First-principles data

PBEsol predicts that GaY3Se4S2 in P1 (+3.6% biaxial strain in the (001) plane, other dimensions held) has an energy relative to the unstrained structure of 24.02 meV per atom and a half-trace of the in-plane stress tensor (compression negative) of 4.284 GPa. HSE06 predicts that MoW4Ta5 in P4/mmm has an average volume per atom of 16.7 Å3/atom. GW (G₀W₀@HSE06) predicts that GaSrSiH in P3m1 (+1.2% biaxial strain in the (10-10) plane) has a theoretical band gap of 1.12 eV. HSE06 predicts that TaLaBa2O6 in R-3 (+0.75% uniaxial strain along [1-100]) (remark: doubtful) has an effective mass of electrons of 0.72 m0. r²SCAN predicts that AlCuF4 in P-43m (at 2 GPa) has an effective mass of electrons of 0.55 m0. GLLB-SC gives Cd4GeSiO8 in P2/m (+1.6% biaxial strain in the (010) plane) a hole effective mass (harmonic mean over directions) of 1.909 m0. MACE-MPA-0 (machine-learned potential) predicts that MgZnHg2Te4 in I-42m (+3% biaxial strain in the (001) plane) has an energy relative to the unstrained structure of 7.665 meV per atom and a half-trace of the in-plane stress tensor (compression negative) of 1.168 GPa. PBEsol gives Be4Hg2SeTe5 in P3m1 a bulk modulus B_0 of 52 GPa. PBEsol predicts that beta-Nb2C in P-31m (at 6 GPa) has an average volume per atom of 13.4 Å3/atom. PET-OMAD-S (machine-learned potential) predicts that TiNb2Ba3O9 in P-3m1 (at 10 GPa) has an average volume per atom of 12.6 Å3/atom. PBEsol gives TiSn2Ge3Se12 in P1 an average volume per atom of 27.7 Å3/atom. r²SCAN predicts that Sn3Ag2Au in P63/mmc has an average volume per atom of 23.1 Å3/atom. PET-OMAD-S (machine-learned potential) gives Hg5Pb3Se8 in P3m1 a ΔH_f of -0.23 eV per atom. In experiments on SnCaO3 (orthorhombic perovskite), the band gap is 4.4 eV. TASK gives SnCaO3 in P4/mbm a theoretical band gap of 3.71 eV. r²SCAN predicts that Rb4HfSe4 in I-42m has an effective mass of electrons of 0.57 m0. r²SCAN predicts that Ni2Co3Ba in P6/mmm has a C44 of 46.92 GPa and a largest atomic spin magnetic moment of 1.926 Bohr magnetons. PET-OMAD-S (machine-learned potential) predicts that GaHgCdCuS4 in I-4 has an average volume per atom of 21.4 Å3/atom. r²SCAN+rVV10+SOC gives PtReS3Se in P3m1 a N(E) within ~0.2 eV of E_F of 0.345 states/eV per atom, a largest atomic spin magnetic moment of 0.902 Bohr magnetons and a largest orbital moment magnitude on any atom of 0.218 Bohr magnetons. MS-B86bl predicts that ZnAgGd2 in P4/mmm has a total magnetic moment per atom of 3.75 μB/atom. r²SCAN gives Pd2Ge3 in P63/mmc a N(E) within ~0.2 eV of E_F of 0.337 states/eV per atom. rev-vdW-DF2 predicts that NbInF8 in Amm2 has a ΔH_f of -2.88 eV per atom. MACE-MPA-0 (machine-learned potential) predicts that Rh2SiAs in Pmc21 (remark: without LO-TO splitting) has a top zone-centre optical mode of 346 1/cm. SevenNet-l3i5 (machine-learned potential) predicts that Ba2Zn2GeSn in P-6m2 has a C44 of 14.96 GPa, a Poisson's ratio (Voigt–Reuss–Hill average) of 0.305, a longitudinal wave velocity of the polycrystalline aggregate of 3.251 km s⁻¹, a speed of sound (shear waves, polycrystal) of 1.723 km s⁻¹ and a Θ_D (elastic) of 183.4 K. r²SCAN predicts that wurtzite-derived Mg2PN3 has a strong-absorption edge at α = 10 × 10⁴ cm⁻¹ of 5.674 eV, a reflectance at 589 nm of 11.51 %, a n(589 nm) of 2.027, an extinction coefficient k at 589 nm of 0.000, a n(193 nm) of 2.698 and an extinction coefficient k at 193 nm of 0.497.